amorphous In-Zn oxide (In:Zn = 1:1), O atom (bonded to 1 In and 2 Zn; 3.07 Å from the defect) at an O vacancy holding one H (charge -1; as H on metal; the missing O was bonded to 1 In and 2 Zn; nearest metals Zn at 1.7 Å, In at 1.9 Å, Zn at 2.0 Å, Zn at 3.1 Å and Zn at 3.4 Å) / HSE06 on r2SCAN geometries (remark: such values missed their lab check; a learned potential made the glass; it may ionize in a larger cell; metals trap two of the electrons, and in HSE06 such forms are almost never as stable as charge +1) / quadrupole coupling C_Q of ¹⁷O: 4.97 MHz
the reaction Mo(C6H6)* → Mo* + C6H6* on Si-terminated Mo5Si3(110) / RPBE//rev-vdW-DF2 (remark: this method puts whole depositions too far uphill) / reaction energy (each species adsorbed separately): 2.66 eV
TaN (P-62m), (10-11)-oriented surface, ε-phase structure, 17.1 Å slab, relaxed in the 1×1 cell, cut between atomic planes 0.53 Å apart, with N outermost on both sides, for the Ta atom 0.88 Å below the outermost atom / r2SCAN (remark: r2SCAN probably overstates the clean faces' magnetism) / outward displacement from the bulk site: -0.04 Å / lateral displacement from the bulk site: 0.10 Å / Bader charge: 1.50 e / shortest Ta-N distance: 1.989 Å
subsurface interstitial C under the Si-terminated C49-TiSi2(021) surface, axes a < c < b, 1.2 C atoms/nm², most stable site 2.37 to 4.73 Å deep / rev-vdW-DF2 (remark: the real surface would probably be partly covered by its own adatoms) / largest displacement of a host atom: 0.41 Å / strain energy of the host lattice: 0.77 eV
RuSi (Pm-3m), vacancy-mediated Pd diffusion, on Ru's site, paired with a vacancy of Ru / r2SCAN / Bader charge of Pd (in the lowest state): -0.72 e / magnetic moment of Pd (in the lowest state): 0 μB / relaxation volume (in the lowest state): -1.9 Å³ / shortest Pd-Si distance (in the lowest state): 2.57 Å / shortest Pd-Ru distance (in the lowest state): 2.88 Å
cleavage of the SbCl3–pyridine dative bond in gas-phase SbCl3(py), giving SbCl3 + pyridine, py: pyridine / B2GP-PLYP-D3(BJ)//ωB97X-D3(BJ) (remark: not checked against measurements) / bond dissociation energy at 0 K: 0.57 eV
(001)-oriented SrTiO3/SrZrO3 perovskite superlattice, 1 and 3 cation planes in turn, stress-free, space group Pc / r2SCAN+rVV10 (remark: not checked against measurements) / share of O in the valence band edge: 0.97 / share of Ti in the conduction band edge: 0.84 / share of O in the conduction band edge: 0.12
TiAlN2 (I41/amd), Cl bound to the Al vacancy, Cl next to 6 N and 3 Ti and 1 Al, one Ti atom moved from its own site to a site of Al, including the vacancy's formation, Cl taken from Cl2 gas, removed Al referred to the pure element / r2SCAN (remark: not checked against measurements) / solution energy (without zero-point energy): 6.87 eV / solution energy (with zero-point energy): 6.92 eV